Calculations on a $\mathrm{La_{Hf}}$-$\mathrm{H_{i}}$ pair in monoclinic hafnium dioxide (net spin moment: 0 μB for charge 0, 1 μB for charge -1) with HSE06 (remark: one charge is never the lowest (negative U); from an extrapolated curve; such barriers missed their lab check, and real ones can be far lower) yield a height of the crossing point above the initial-state minimum in the configuration coordinate diagram, electron capture at q = 0 of 0.14 eV and an activation barrier for capture of an electron at charge 0, Marcus model of 0.15 eV.